- scheelite-type BaWO4 (I41/a), F on O's site: r²SCAN with HSE06 band edges (0/+1) defect level above the top of the valence band 4.27 eV, (0/+1) defect level below the bottom of the conduction band 2.04 eV, (−1/0) defect level above the top of the valence band 4.96 eV, (−1/0) defect level below the bottom of the conduction band 1.36 eV
- Ta3NbC4 (Cmmm), (110) surface, ending in half a plane of TaNb over 2 C: DFT (r2SCAN) workfunction 3.62 eV
- monoclinic CaAgSbTe₃ (No. 11), V_Te, Wyckoff 2e, fractional coordinates (0.74, 0.25, 0.99), defect formation energy minimized over allowed chemical potentials: r²SCAN+rVV10 with HSE06 band edges (remark: further charges may be stable) defect formation energy E^f for a mid-gap Fermi level 1.62 eV
- monoclinic LaBi₃Se₆ (No. 11), Biᵢ: hybrid DFT (HSE06) (remark: further charges may be stable) (+2/+3) defect level above the top of the valence band 0.98 eV, (+2/+3) defect level below the bottom of the conduction band 0.59 eV, (+1/+2) defect level above the top of the valence band 1.00 eV, (+1/+2) defect level below the bottom of the conduction band 0.57 eV, (0/+1) defect level above the top of the valence band 1.57 eV, (0/+1) defect level below the bottom of the conduction band 0.00 eV
- Si, Te_Si-Sn_Si complex: hybrid DFT (HSE06) (remark: shallow levels aren't counted) q_max (most positive stable charge) 2 e, lower limit of the stable charge-state range 0 e
- LaAlO3, Ni migration by the interstitial mechanism, rhombohedral, charge +2: DFT (r2SCAN) (remark: At the highest saddle the closed shell isn't the lowest electronic state; If the spin changes on the way, to 2 unpaired electrons, the barrier in r2SCAN could be as low as 2.36 eV; If the spin changes on the way, to 2 unpaired electrons, the barrier in HSE06 could be as low as 2.08 eV; this method missed its lab check) E_m along [1 2 1̄] 3.05 eV
- Bi2(SeO3)3 (P21/c), Cl on O's site, site 4e at 0.06 0.05 0.43, in the growth that favours it most: r²SCAN with HSE06 band edges defect formation energy of the +1 charge state for E_F at the valence band edge -1.06 eV, defect formation energy of the 0 charge state for E_F at the valence band edge 1.47 eV, defect formation energy of the -1 charge state for E_F at the valence band edge 4.41 eV
- (113̄) monoclinic ZnBeSe₂ surface (No. 8), outermost layer ZnBeSe, subsurface Se, from the bulk band edges: DFT (r2SCAN) CBM depth below vacuum 2.85 eV
- orthorhombic KNa₂YSi₆O₁₅ (No. 74), Na_K: r²SCAN with HSE06 band edges number of unpaired electrons (q = +1) 1, number of unpaired electrons (q = 0) 0.00
- triclinic SrZr(PO₄)₂ (No. 2), Ho_Sr, under the most favorable growth conditions for the defect: r²SCAN with HSE06 band edges (remark: further charges may be stable) defect formation energy of the +1 charge state for E_F at the valence band edge -2.33 eV, defect formation energy of the 0 charge state for E_F at the valence band edge 2.35 eV
- Pb9O4Br10 (P4/n), (100) surface, ending in Pb over 2 Br, from the bulk band edges: hybrid DFT (HSE06) CBM depth below vacuum 2.80 eV
- (001) tetragonal ZrTiGe₂Te₂ surface (No. 99), outermost layer Te, subsurface Zr: r²SCAN+rVV10 workfunction 4.79 eV